DFT results

[r²SCAN+rVV10] non-crystalline Si40Te60 (remark: a learned potential made the glass): mean Z*_Si = 1.37 e, mean Z*_Te = -0.92 e
[r²SCAN+rVV10] non-crystalline Si0.52Al0.34La0.14O1.509N0.168 (remark: a learned potential made the glass): mean Z*_Al = 2.74 e, mean Z*_La = 3.88 e, mean Z*_N = -2.15 e, mean Z*_O = -1.83 e, mean Z*_Si = 3.19 e
[r²SCAN+rVV10] amorphous Si53Al47 oxynitride with 7% N (remark: a learned potential made the glass): mean Z*_Al = 2.75 e, mean Z*_N = -2.01 e, mean Z*_O = -1.72 e, mean Z*_Si = 3.17 e
[r²SCAN+rVV10] amorphous Hf56Zr20La19Y5 oxide (remark: a learned potential made the glass): mean Z*_Hf = 4.92 e, mean Z*_La = 4.29 e, mean Z*_O = -2.54 e, mean Z*_Y = 3.93 e, mean Z*_Zr = 5.03 e
[r²SCAN+rVV10] non-crystalline Sb24Ge10Se66 (remark: a learned potential made the glass): mean Z*_Ge = 2.56 e, mean Z*_Sb = 3.10 e, mean Z*_Se = -1.52 e
[r²SCAN+rVV10] non-crystalline 67.5SiO2–22.5La2O3–9.9B2O3 (mol%) (remark: a learned potential made the glass): mean Z*_B = 2.21 e, mean Z*_La = 4.00 e, mean Z*_O = -1.92 e, mean Z*_Si = 3.26 e
[r²SCAN+rVV10] amorphous Si59Al30Zr11 oxide (remark: a learned potential made the glass; the cells have voids): mean Z*_Al = 2.73 e, mean Z*_O = -1.73 e, mean Z*_Si = 3.23 e, mean Z*_Zr = 4.26 e
[r²SCAN+rVV10] amorphous Al42Si36Hf22 oxynitride with 21% N (remark: a learned potential made the glass): mean Z*_Al = 2.84 e, mean Z*_Hf = 4.43 e, mean Z*_N = -2.37 e, mean Z*_O = -1.99 e, mean Z*_Si = 3.30 e